Simulation summary

HfNbCN (P4/mmm) by DFT (r2SCAN) → formation energy -1.18 eV/atom
digallium monoxide (P-3m1) by DFT (r2SCAN) → formation energy -0.64 eV/atom [experiment: Ga2O (phase not stated): formation enthalpy -85 kcal/mol, or -1.23 eV/atom (298 K)]
Co2PdSn4 (R-3m) by DFT (PBEsol) → formation energy -0.20 eV/atom
ordered NiGa0.5Al0.5 (P-6m2) by DFT (r2SCAN) → formation energy -0.46 eV/atom
Cu2CdSiP4 (Pc) by DFT (r2SCAN) → formation energy -0.07 eV/atom
Sc7MoN8 (P4/mmm) by DFT (PBEsol) → formation energy -1.90 eV/atom
Fe2Ir3Sn (P-3m1) by DFT (r2SCAN) → formation energy -0.07 eV/atom
Sc6ZrN7 (R-3) by DFT (r2SCAN) → formation energy -2.18 eV/atom
W4B3 (C2/m) by DFT (r2SCAN) → formation energy -0.23 eV/atom
Dy2Ni3B6 (Cmmm) by DFT (r2SCAN) → formation energy -0.62 eV/atom
CsPbF3 (P4mm) by r²SCAN+rVV10 → formation energy -2.73 eV/atom
Hf2Ta2N3 (I4/mmm) by DFT (PBEsol) → formation energy -1.43 eV/atom
LiTi4N4 (I4/m) by DFT (PBEsol) → formation energy -1.65 eV/atom
NbSbO4 (Pna2_1) by hybrid DFT (HSE06) → formation energy -2.15 eV/atom
ZnBe4Te5 (P3m1) by DFT (r2SCAN) → formation energy -0.47 eV/atom
cubic perovskite CaNiH3 by revTPSS → formation energy -0.40 eV/atom